Computed values

Compound & Symmetry & Theory & Thermal expansion along c at 300 K by PBEsol [10⁻⁶/K] \\
\hline
SrZn$_2$O$_3$ & Cmc2$_1$, no. 36 & PBEsol, quasi-harmonic to first order & 17.4 \\